DFT results

HSE06 gives a Ni(Si) center in sinoite (disilicon dinitride oxide) (charge -1, spin 3/2, about C1 symmetry, nucleus: Si with 1 O at 1.63 Å and 3 N at 1.68 to 1.73 Å, 3.0 Å from the atom with the most spin) (remark: the isotropic part lacks core polarization) an isotropic part of the ²⁹Si hyperfine tensor of 1.45 MHz and an axial component b of the ²⁹Si hyperfine tensor (A∥ = a + 2b) of -0.41 MHz.
HSEsol predicts that In(Hf)-F(O) in m-hafnium oxide (lowest-energy configuration for each charge state) (remark: not checked against measurements) has a relaxation volume in charge state 0 of 3.0 Å^3, a strain derivative of the formation energy in charge state 0 under tensile biaxial strain in the (001) plane of -44 meV/% and a strain derivative of the defect formation energy under uniaxial tension along [100], charge state 0 of -21 meV/%.